Calculated properties

| Crystal | Case | Functional | Remark | Result |
|---|---|---|---|---|
| amorphous In-Ga-Zn oxide (In:Ga:Zn = 2:3:1) | Ga atom (bonded to 4 O at 1.83 to 1.85 Å), defect-free, quenched sample 6 | LAK on r2SCAN geometries | such values missed their lab check; a learned potential made the glass | ⁷¹Ga quadrupole coupling C_Q (eQV_zz/h) -8.7 MHz |
| ferroelectric lithium metatantalate | substitutional Pd impurity at the Ta site (Pd_Ta) | r2SCAN with HSE06 band edges | less sure for a partly filled d or f shell; a charge may not be stable; the host's gap is unsure | E(2+/+) - E_VBM 1.06 eV; E_CBM - E(2+/+) 4.37 eV; E(-/2-) - E_VBM 3.26 eV; E_CBM - E(-/2-) 2.18 eV; E(2-/3-) - E_VBM 3.44 eV; E_CBM - E(2-/3-) 2.00 eV |
| Sb2Te3 | recoiling Sb atom, tetradymite structure, bonded to 6 Te, 140-atom cell at 0 K, at r2SCAN+rVV10's lattice, kicked about 3° off [0001], 53° from pointing at a bonded neighbour, on a line that passes 2.2 Å from the Te atom 4.8 Å ahead, one trajectory after a recoil of 4.38 eV | r2SCAN molecular dynamics | - | PKA displacement at t = 8.04 fs 0.21 Å; PKA displacement at t = 11.76 fs 0.31 Å; PKA displacement at t = 16.13 fs 0.42 Å; PKA displacement at t = 25.19 fs 0.64 Å; PKA displacement at t = 35.01 fs 0.86 Å; PKA displacement at t = 52.52 fs 1.18 Å |
| amorphous Ga-Zn-O with Ga:Zn = 1:1 | Ga atom (neighbours O at 1.83, 1.85, 1.93, 1.99 and 2.18 Å; nearest metal Zn at 2.94 Å; 4.87 Å from the defect) at an O vacancy holding one H (charge 0; as H on metal; the missing O was bonded to 3 Ga; nearest metals Ga at 1.9 Å, Ga at 2.0 Å, Ga at 2.4 Å, Zn at 2.9 Å and Zn at 3.4 Å) | LAK on r2SCAN geometries | a learned potential made the glass; it may ionize in a larger cell; this form is never the stable one in HSE06 | s-like net spin within the atom's PAW radius 0.004 electrons; p-orbital spin population in the atom's PAW sphere 0.001 electrons; d-orbital spin population in the atom's PAW sphere 0.000 electrons |